Simulation summary

Within RPBE on rescaled r2SCAN geometries, one additional C atom incorporated in an amorphous W4N matrix (in one cell, at the most stable site, with nearby atoms W 2.09, W 2.17, W 2.18, W 2.28, W 2.33, W 2.37, W 2.43 Å away, without zero-point energy) (remark: not checked against measurements; a cell of the glass isn't fully settled; a learned potential made the glass) is found to have an Es at the most stable site per atom (diamond reference) of -0.64 eV.
An ordered monolayer of the carboxylic acid C9H18O2 (R-COOH → RCOO* + ½ H2, R = octyl) on clean β-Mo2N(001) slab (grafting density 3.69 molecules/nm², 2 per simulation cell) was studied in rev-vdW-DF2 (remark: this kind of calculation missed its lab check; r2SCAN+rVV10's magnetism here may be an artefact; such tilts were far too large), where its average tail tilt angle from the surface normal equals 47.5 degrees.